DFT results

Crystal  Symmetry  Method  Result
CaReSiO5  No. 15  DFT-r2SCAN  density 5.78 g/cm³; energy above competing phases 78 meV/atom; cohesive energy 6.15 eV/atom
GeMoO5  No. 46  DFT-r2SCAN  density 4.26 g/cm³; cohesive energy 5.30 eV/atom
CaTh2Sc  No. 225  DFT-r2SCAN  density 7.27 g/cm³; energy above competing phases 247 meV/atom; cohesive energy 4.25 eV/atom; states at Fermi level 1.07 per eV per atom
Ge3As6S  No. 123  r²SCAN+rVV10  density 5.73 g/cm³; energy above competing phases 256 meV/atom; cohesive energy 3.22 eV/atom; states at Fermi level 0.40 per eV per atom